Computed values

HSE06-D3//r²SCAN+rVV10 gives OH adsorbed on GaN(0001) with 3/4 ML Cl (three Cl per four top Ga atoms) (coverage 0.95 per nm², reacted: its O on 2 Ga, Cl came loose from the slab, and in the surface 3 Ga-Cl bonds opened) (remark: not checked against measurements; the slab has an unscreened polarization field; other products may be lower) an E_ads for reactive adsorption from the gas phase (negative if exothermic) of -1.51 eV. ωB97M-V//r²SCAN+rVV10 predicts that CF2 adsorbed on α-cristobalite SiO2(101) with 4.9 NH2 per nm² (coverage 0.61 per nm², reacted: CH2NF2 (with NH2 from the surface, on Si)) (remark: not checked against measurements; the surface is metastable, as it has a lower form; other products may be lower) has an E_ads for reactive adsorption from the gas phase (negative if exothermic) of -1.83 eV. RPBE-D3//r²SCAN+rVV10 gives adsorbed Si2Cl6 on a hydroxylated monoclinic HfO2(-111) slab with 2.3 terminal OH, 2.3 bridging OH and 2.3 H2O per square nanometre (coverage 0.76 per nm², reacted: split into Si2Cl4 (on O) and 2 × Cl (on Hf), 2 Si-Cl bonds opened) (remark: not checked against measurements; other products may be lower) an E_ads for reactive adsorption from the gas phase (negative if exothermic) of -1.95 eV. RPBE-D3//r²SCAN+rVV10 gives EtOH adsorbed on bare anatase TiO2(001) (coverage 0.78 per nm², reacted: split into C2H5O (on Ti) and H (on O), 1 O-H bond opened) (remark: the real surface's reconstruction is left out; the surface is metastable, as it has a lower form; other products may be lower) an E_ads for reactive adsorption from the gas phase (negative if exothermic) of -2.06 eV. rev-vdW-DF2//r²SCAN+rVV10 predicts that Ta(NMe2)5 adsorbed on bare β-Si3N4(0001) (coverage 0.67 per nm², reacted: split into TaC8H23N4 (on N and Si), H (on N) and C2H6N (on Si), 1 Ta-N and 1 C-H bonds opened) (remark: not checked against measurements; the surface is metastable, as it has a lower form; other products may be lower) has an E_ads for reactive adsorption from the gas phase (negative if exothermic) of -5.10 eV. RPBE-D3//r²SCAN+rVV10 gives atomic N adsorbed on AlN(10-10), with one NH2 on each top Al and one H on each top N (coverage 1.08 per nm², reacted: N2H2 (with NH2 from the surface, on Al)) (remark: not checked against measurements; other products may be lower) an E_ads for reactive adsorption from the gas phase (negative if exothermic) of -2.67 eV. rev-vdW-DF2//r²SCAN+rVV10 predicts that trisilylamine adsorbed on Ge(100)-(2×1), with one Cl on each dimer atom (coverage 0.78 per nm², reacted: split into Si3NH8Cl (with Cl from the surface, unbound) and H (on Ge), 1 Si-H bond opened) (remark: not checked against measurements; other products may be lower) has an E_ads for reactive adsorption from the gas phase (negative if exothermic) of -0.77 eV. HSE06-D3//r²SCAN+rVV10 predicts that SiH2(NHtBu)2 adsorbed on bare Si0.5Ge0.5(100), with buckled dimers (p(2×2)) (coverage 0.41 per nm², reacted: split into SiC4H12N (on Ge and Si) and C4H10N (on Si), 1 Si-N bond opened) (remark: the same calculation in r2SCAN+rVV10 missed its lab check; one random arrangement of the alloy; other products may be lower) has an E_ads for reactive adsorption from the gas phase (negative if exothermic) of -2.96 eV. r²SCAN+rVV10 predicts that SiH3(NMe2) adsorbed on fluorinated rutile SnO2(110), with 4.7 terminal F and 4.7 bridging F per nm² (coverage 0.78 per nm², reacted: its Si on 2 F, rearranged, and in the adsorbate 1 Si-H bond opened and 1 N-H bond formed) (remark: not checked against measurements; electrons probably enter the slab's conduction band, so it's sensitive to the cell and method; depends on the slab's thickness; other products may be lower) has an E_ads for reactive adsorption from the gas phase (negative if exothermic) of -2.90 eV. rev-vdW-DF2 predicts that O2 on an otherwise clean Ru(10-10) surface (coverage 1.09 per nm², reacted: split into 2 × O (on Ru), 1 O-O bond opened) (remark: the same calculation in r2SCAN+rVV10 missed its lab check; other products may be lower) has an E_ads for reactive adsorption from the gas phase (negative if exothermic) of -5.79 eV.